At the PBEsol ΔSCF on r2SCAN+rVV10 geometries level, a surface Co atom (bonded to 7 Si, and to Cl of the adsorbate; 0.5 Å below the adsorbate-free surface's top heavy atom) beside reacted BCl3 (split into BCl2 (on Co and Si) and Cl (on Co and Si)) on bare CoSi₂(111) slab whose topmost trilayer is Si–Co–Si (coverage 0.91 per nm²) (remark: its lab check passed, but had no case like this; its calibration, in a metal, may not carry over; other products may be lower) shows a core-level Co 2p3/2 binding energy (from the Fermi level, calibrated to one measured line) of 778.30 eV.

At the RPBE ΔSCF on r2SCAN+rVV10 geometries level, a surface Co atom (bonded to 9 Co, and to Ga of the adsorbate; level with the adsorbate-free surface's top heavy atom; one of 3 alike) beside reacted GaEt3 (split into C4H10Ga (on Co) and C2H5 (on Co)) on bare (0001)-oriented cobalt surface (coverage 1.19 per nm²) (remark: its lab check passed, but had no case like this; its calibration, in a metal, may not carry over; other products may be lower; about the mean of a spin-split line) shows a core-level Co 2p3/2 binding energy (from the Fermi level, calibrated to one measured line) of 778.16 eV.